Computed values

low quartz (SiO2), C_{Si} defect, net spin 1 μB at charge +1 and 0 μB at charge 0 by r²SCAN (remark: one vibration describes it poorly; from an extrapolated curve; such values missed their lab check) → mean number of phonons emitted (Huang–Rhys factor) on relaxing in charge state +1 from the charge 0 geometry 50
monoclinic HfO2, Li_{Hf} defect, net spin 0 μB at charge -1 and 1 μB at charge -2, in a metastable form at charge -2 by HISS (remark: one charge is never the lowest (negative U); one vibration describes it poorly; from an extrapolated curve; such values missed their lab check) → mean number of phonons emitted (Huang–Rhys factor) on relaxing in charge state -1 from the charge -2 geometry 39, mean number of phonons emitted (Huang–Rhys factor) on relaxing in charge state -2 from the charge -1 geometry 120